Relaxed structures from a DFT study of Sn at the Σ5 (001) twist grain boundary in fcc Ir

They can include metastable forms and reference structures, such as a clean host or a free molecule. Learned potentials proposed many of the starting structures, and made any amorphous part.

A bicrystal and its third vector (Ir139Sn), relaxed in r2SCAN:
140
Lattice="6.0794 6.0794 0.0006 -6.0794 6.0794 -0.0014 -1.2184 -2.4347 27.4847" pbc="T T T"
Ir 0.001 0 0.862
Ir 0 6.079 0.856
Ir -1.229 2.445 1.17
Ir 1.232 3.634 1.173
Ir -2.442 4.85 1.172
Ir 3.636 4.848 1.171
Ir -3.633 7.31 1.169
Ir 2.445 7.309 1.171
Ir -1.228 8.523 1.17
Ir 1.233 9.713 1.171
Ir 0.606 1.812 3.002
Ir -3.038 3.039 3.035
Ir 3.042 3.039 3.036
Ir -0.605 4.269 3.002
Ir -4.266 5.476 3.002
Ir 1.814 5.473 3.003
Ir -1.81 6.686 3.001
Ir 4.269 6.683 3.002
Ir 0.608 7.89 3.002
Ir -0.602 10.349 3.001
Ir 0.002 0 4.943
Ir -1.203 2.434 4.938
Ir 1.206 3.644 4.939
Ir -2.433 4.875 4.938
Ir 3.647 4.874 4.939
Ir 0.002 6.08 4.936
Ir -3.643 7.284 4.938
Ir 2.438 7.284 4.939
Ir -1.202 8.514 4.937
Ir 1.207 9.724 4.939
Ir 0.626 1.821 6.864
Ir -3.037 3.039 6.864
Ir 3.042 3.039 6.864
Ir -0.624 4.259 6.861
Ir -4.257 5.457 6.862
Ir 1.821 5.454 6.861
Ir -1.817 6.705 6.86
Ir 4.261 6.701 6.863
Ir 0.629 7.899 6.862
Ir -0.621 10.337 6.862
Ir 0.002 -0.002 8.787
Ir -1.198 2.433 8.788
Ir 1.213 3.656 8.781
Ir -2.421 4.868 8.782
Ir 3.648 4.878 8.788
Ir 0.002 6.079 8.774
Ir -3.644 7.279 8.787
Ir 2.425 7.29 8.782
Ir -1.208 8.502 8.781
Ir 1.203 9.725 8.788
Ir -1.823 0.613 10.707
Ir 0.617 1.823 10.708
Ir -3.038 3.039 10.695
Ir 3.042 3.039 10.695
Ir -0.609 4.265 10.721
Ir -4.252 5.464 10.706
Ir 1.816 5.467 10.722
Ir -1.811 6.69 10.72
Ir 0.614 7.891 10.721
Ir -0.612 10.333 10.707
Ir -1.238 2.493 12.583
Ir -4.838 3.585 12.583
Ir 1.213 3.627 12.562
Ir 3.587 4.838 12.585
Ir -2.448 4.868 12.562
Ir -3.583 7.319 12.582
Ir 2.453 7.289 12.562
Ir -1.208 8.53 12.561
Sn 0.002 -0.001 12.896
Ir 0.004 6.077 12.888
Ir -3.036 3.038 14.597
Ir 3.044 3.037 14.598
Ir 0.602 4.264 14.918
Ir -1.805 5.481 14.915
Ir 1.813 6.673 14.914
Ir -0.593 7.888 14.918
Ir -0.612 1.824 14.961
Ir -5.461 4.248 14.96
Ir 4.258 5.462 14.959
Ir -4.249 6.69 14.956
Ir 0.006 -0.001 16.8
Ir -2.438 1.22 16.767
Ir 1.233 2.436 16.767
Ir -1.222 3.655 16.767
Ir -3.638 4.85 16.766
Ir 2.423 4.851 16.772
Ir 0.006 6.08 16.798
Ir -2.419 7.3 16.77
Ir 1.232 8.495 16.771
Ir -1.222 9.715 16.764
Ir -1.834 -0.607 18.702
Ir -0.601 1.832 18.702
Ir -3.037 3.037 18.697
Ir 3.043 3.036 18.698
Ir -5.471 4.24 18.702
Ir 0.613 4.247 18.699
Ir -1.826 5.466 18.698
Ir -4.238 6.68 18.708
Ir 1.833 6.686 18.708
Ir -0.607 7.905 18.701
Ir 0.005 -0.01 20.633
Ir -2.421 1.221 20.626
Ir -4.866 2.42 20.627
Ir 1.212 2.42 20.626
Ir -1.214 3.651 20.621
Ir -3.644 4.861 20.624
Ir 2.436 4.86 20.628
Ir 0.005 6.069 20.64
Ir -2.422 7.302 20.627
Ir -1.214 9.731 20.618
Ir -1.817 -0.598 22.549
Ir -0.606 1.81 22.55
Ir -3.048 3.039 22.546
Ir 3.031 3.04 22.547
Ir -5.456 4.249 22.548
Ir 0.624 4.249 22.551
Ir -1.817 5.479 22.55
Ir -4.251 6.683 22.553
Ir 1.828 6.685 22.556
Ir -0.607 7.889 22.55
Ir -1.216 3.642 24.444
Ir -1.215 9.723 24.443
Ir 0.014 -0.002 24.491
Ir -2.442 1.213 24.489
Ir -4.857 2.421 24.487
Ir 1.22 2.419 24.489
Ir -3.643 4.871 24.487
Ir 2.437 4.87 24.487
Ir 0.015 6.078 24.493
Ir -2.442 7.294 24.486
Ir -1.808 -0.627 26.318
Ir -0.616 1.836 26.319
Ir -3.02 3.049 26.321
Ir 3.06 3.049 26.32
Ir -5.487 4.24 26.317
Ir 0.594 4.24 26.319
Ir -1.81 5.454 26.316
Ir -0.616 7.917 26.317
Ir -4.253 6.684 26.619
Ir 1.825 6.684 26.621

A bicrystal and its third vector (Ir69Sn), relaxed in r2SCAN:
70
Lattice="6.0794 0 0.0012 0 6.0794 -0.001 -1.2173 -2.4373 27.539" pbc="T T T"
Ir 0.002 -0.001 0.858
Ir 2.447 1.23 1.172
Ir 4.854 2.444 1.173
Ir 1.233 3.634 1.172
Ir 3.64 4.849 1.173
Ir 4.271 0.605 3.004
Ir 0.609 1.811 3.003
Ir 3.044 3.039 3.034
Ir 5.478 4.269 3.004
Ir 1.816 5.474 3.005
Ir 0.004 0 4.938
Ir 2.439 1.204 4.941
Ir 4.879 2.434 4.94
Ir 1.208 3.644 4.941
Ir 3.649 4.875 4.94
Ir 4.264 0.626 6.864
Ir 0.631 1.82 6.865
Ir 3.044 3.039 6.866
Ir 5.457 4.258 6.864
Ir 1.824 5.453 6.864
Ir 0.004 -0.002 8.781
Ir 2.426 1.206 8.786
Ir 4.877 2.421 8.785
Ir 1.212 3.657 8.785
Ir 3.662 4.871 8.786
Ir 1.833 -0.621 10.707
Ir 4.256 0.619 10.707
Ir 0.625 1.826 10.707
Ir 3.044 3.038 10.706
Ir 5.465 4.25 10.707
Ir 2.5 1.218 12.598
Ir 4.865 2.494 12.597
Ir 1.224 3.583 12.598
Ir 3.589 4.858 12.598
Sn 0.005 -0.002 12.922
Ir 3.046 3.037 14.604
Ir 4.256 -0.62 14.996
Ir 1.836 0.609 14.993
Ir -0.613 1.826 14.998
Ir 0.62 4.241 14.998
Ir 2.431 -1.233 16.829
Ir 0.007 -0.003 16.842
Ir 3.654 1.218 16.829
Ir 1.235 2.421 16.827
Ir 4.857 3.644 16.825
Ir 4.253 -0.617 18.753
Ir 1.836 0.604 18.761
Ir -0.606 1.824 18.754
Ir 3.044 3.033 18.755
Ir 0.615 4.243 18.753
Ir 2.437 -1.222 20.681
Ir 0.007 -0.014 20.693
Ir 3.659 1.219 20.683
Ir 1.214 2.417 20.681
Ir 4.867 3.649 20.675
Ir 0.624 -1.833 22.604
Ir 4.264 -0.602 22.604
Ir 1.83 0.601 22.608
Ir -0.605 1.807 22.604
Ir 3.033 3.036 22.605
Ir 2.438 -1.212 24.542
Ir 0.017 -0.005 24.547
Ir 3.639 1.21 24.543
Ir 1.223 2.417 24.542
Ir 4.866 3.64 24.498
Ir 0.595 -1.842 26.373
Ir 4.273 -0.629 26.372
Ir -0.614 1.833 26.372
Ir 3.062 3.046 26.376
Ir 1.826 0.6 26.677
